First-principles data

| Compound | Symmetry | Method | Remark | Formation energy referenced to the Fm-3m phases of Co2ZnSn and Co2ZnPb [meV/atom] |
|---|---|---|---|---|
| Co6Zn3Sn2Pb | Immm | vdW-DF | doubtful: it includes the strain energy of another functional's geometry | 2.013 |